AgGePSe (space group R3m) was studied in PET-OMat-S (machine-learned potential), where its second-order elastic constant C44 equals 20.27 GPa, its Poisson's ratio (Hill) equals 0.356, its polycrystalline P-wave velocity equals 3.913 km s⁻¹, its v_t (polycrystal) equals 1.848 km s⁻¹ and its elastic-constant Debye temperature T_D equals 215.2 K.

Within GGA-PBEsol, Hg2Mg4SeTe5 (space group P3m1) is found to have a second-order elastic constant C44 of 9.76 GPa, a Poisson's ratio (Hill) of 0.366, a polycrystalline P-wave velocity of 3.244 km s⁻¹, a v_t (polycrystal) of 1.492 km s⁻¹ and an elastic-constant Debye temperature T_D of 156.4 K.

Ni2AgGa2 (space group P-3m1) was studied in PET-OMat-S (machine-learned potential), where its second-order elastic constant C44 equals 21.22 GPa, its Poisson's ratio (Hill) equals 0.381, its polycrystalline P-wave velocity equals 4.413 km s⁻¹, its v_t (polycrystal) equals 1.932 km s⁻¹ and its elastic-constant Debye temperature T_D equals 263.4 K.

LiZnSH (space group R-3m) was studied in PET-MAD-S 1.6 (machine-learned potential), where its second-order elastic constant C44 equals 23.88 GPa, its Poisson's ratio (Hill) equals 0.263, its polycrystalline P-wave velocity equals 4.936 km s⁻¹, its v_t (polycrystal) equals 2.799 km s⁻¹ and its elastic-constant Debye temperature T_D equals 381.3 K.

Mg2AgInSe4 (space group I-42m) was studied in PET-OMAD-S (machine-learned potential), where its second-order elastic constant C44 equals 20.74 GPa, its Poisson's ratio (Hill) equals 0.366, its polycrystalline P-wave velocity equals 3.841 km s⁻¹, its v_t (polycrystal) equals 1.763 km s⁻¹ and its elastic-constant Debye temperature T_D equals 198.0 K.

HgZnSSe (space group R3m) was studied in Stillinger-Weber (force field), where its second-order elastic constant C44 equals 22.99 GPa, its Poisson's ratio (Hill) equals 0.332, its polycrystalline P-wave velocity equals 3.948 km s⁻¹, its v_t (polycrystal) equals 1.980 km s⁻¹ and its elastic-constant Debye temperature T_D equals 229.7 K.

Within GGA-PBEsol, MgZrPdZn (space group F-43m) is found to have a second-order elastic constant C44 of 66.40 GPa, a directionally averaged bare plasma frequency of 3.518 eV, a directionally averaged resistivity–mean free path product of 17.94 10⁻¹⁶ Ω m², a Poisson's ratio (Hill) of 0.326, a polycrystalline P-wave velocity of 4.977 km s⁻¹ and a v_t (polycrystal) of 2.529 km s⁻¹.

Within PET-MAD-S 1.6 (machine-learned potential), Cs2TeI4 (space group I4/mmm) is found to have a second-order elastic constant C44 of 4.68 GPa, a Poisson's ratio (Hill) of 0.235, a polycrystalline P-wave velocity of 1.811 km s⁻¹, a v_t (polycrystal) of 1.066 km s⁻¹ and an elastic-constant Debye temperature T_D of 93.52 K.

OsGaIn (space group I4mm) was studied in PET-OMat-S (machine-learned potential), where its second-order elastic constant C44 equals 89.79 GPa, its Poisson's ratio (Hill) equals 0.267, its polycrystalline P-wave velocity equals 4.258 km s⁻¹, its v_t (polycrystal) equals 2.402 km s⁻¹ and its elastic-constant Debye temperature T_D equals 310.1 K.

Within PET-MAD-S 1.6 (machine-learned potential), HfTa4NbC6 (space group P3m1) is found to have a second-order elastic constant C44 of 204.9 GPa, a Poisson's ratio (Hill) of 0.253, a polycrystalline P-wave velocity of 5.897 km s⁻¹, a v_t (polycrystal) of 3.391 km s⁻¹ and an elastic-constant Debye temperature T_D of 499.2 K.

CsRbCd2As2 (space group P4mm) was studied in PET-MAD-S 1.6 (machine-learned potential), where its second-order elastic constant C44 equals 10.51 GPa, its Poisson's ratio (Hill) equals 0.236, its polycrystalline P-wave velocity equals 2.703 km s⁻¹, its v_t (polycrystal) equals 1.589 km s⁻¹ and its elastic-constant Debye temperature T_D equals 167.0 K.

Ag2InBO4 (space group I-4) was studied in SevenNet-0 (machine-learned potential) (remark: doubtful: the cell is unstable against strain in DFT), where its second-order elastic constant C44 equals 5.62 GPa, its Poisson's ratio (Hill) equals 0.459, its polycrystalline P-wave velocity equals 4.511 km s⁻¹, its v_t (polycrystal) equals 1.236 km s⁻¹ and its elastic-constant Debye temperature T_D equals 178.5 K.